Simulation summary

Crystal  Space group  Case  Method  Remark  Result
Li5Ag3Ti4O12  C2/m  -  HSE06 hybrid DFT  -  static relative permittivity 27
ScAsS(0001) surface  P-3m1  -  r2SCAN meta-GGA  -  surface energy per unit area 0.0 J m-2
PbIn8O8(111) surface  Fm-3m  -  r2SCAN meta-GGA  -  vacuum work function 4.0 eV
Ga2Al3O8  C2/m  -  r2SCAN meta-GGA  -  formation enthalpy -2.6 eV per atom
Ni2Cr2Ge2O9  P-3c1  -  r2SCAN+U  -  V/N 10 Å^3/atom
Ga2MoO6  P4_2/mnm  -  r2SCAN meta-GGA  without LO-TO splitting  top zone-centre optical mode 842 cm^-1
ZnSb2O6  P-31m  temperature: 300  Boltzmann equation in PET-MAD, on a structure that the potential relaxed and DFT didn't  -  off-diagonal fraction κOD/κL at 300 K (phonon Boltzmann transport, MLFF) 4.71 %; fraction of the scattering of heat-carrying phonons arising from four-phonon (4ph) processes at 300 K in a Boltzmann transport calculation with a machine learning interatomic potential (MLIP) 11.9 %; cutoff MFP giving half of the total lattice thermal conductivity at 300 K by the BTE with a machine-learned force field 21.3 nm; κ_lat (a axis, 300 K, MLIP-BTE) 8.28 W/(m·K); κph,b (300 K, MLIP + BTE) 8.28 W/(m·K); κL along c at 300 K (MLIP-BTE) 4.65 W/(m·K)
SiF2  Cmcm  -  r2SCAN with independent particles and HSE06's gap, where absorption reaches 1 per μm  -  threshold energy hν for an absorption coefficient of 1 per micron 3.06 eV
KBa3VSb4  P-43n  -  r2SCAN meta-GGA  -  shear modulus G 13 GPa; Young's modulus E 33 GPa
ordered Zr0.5Ti0.5RuRhAl  I-42d  -  HSE06 hybrid DFT  -  theoretical minimum direct energy gap 0.37 eV; ρ 8.64 g/cm³; energy above the convex hull of competing phases 11 meV per atom
LiAl4O5(OH)3  Cm  -  r2SCAN meta-GGA  without LO-TO splitting  top zone-centre optical mode 2773 cm^-1
SnSb2Te4(111) surface  P2/m  -  r2SCAN+rVV10  -  surface energy per unit area 0.3 J m-2